First-principles data

P$_2$S$_3$ in Pnma by GW (G0W0 from r²SCAN) → computed band gap 1.31 eV
AuZn$_2$Al in I$\bar{4}$m2 by TM → computed band gap 0.00 eV
Na$_3$AuS$_2$ in R$\bar{3}$c by hybrid DFT (HSE06) → computed band gap 3.45 eV
Ti$_3$Fe$_6$InGa$_2$ in Immm by DFT (r2SCAN) (remark: doubtful) → computed band gap 0.00 eV